Simulation summary

Compound & Symmetry & Functional & Heat of formation [eV per atom] & measured \\
\hline
USbN & P4/nmm & DFT-r2SCAN & -1.2 & - \\
BaZnH$_4$ & F-43m & DFT-r2SCAN & -0.4 & - \\
YRh2Pb & Fm-3m & DFT-r2SCAN & -0.6 & - \\
W3Re & Pm-3n & DFT-r2SCAN & 0.0 & - \\
Sr$_2$AuGa$_3$ & P-6m2 & DFT-r2SCAN & -0.6 & - \\
Ni2Ir3Be & P4/mmm & DFT-r2SCAN & -0.1 & - \\
GdPtCu$_3$Be & P-6m2 & DFT-r2SCAN & -0.3 & - \\
Na$_2$Fe$_2$SeS$_3$ & P2$_1$ & DFT-r2SCAN & -0.9 & - \\
LiMn$_2$Ge & F-43m & DFT-r2SCAN & -0.2 & - \\
UAl$_4$ & Imma & DFT-r2SCAN & -0.2 & formation enthalpy = -31 kcal/mol (298 K) \\
V$_2$O$_3$F & Imma & HSE06+D3 & -2.8 & - \\
TlYI4 & P2/c & DFT-r2SCAN & -1.3 & - \\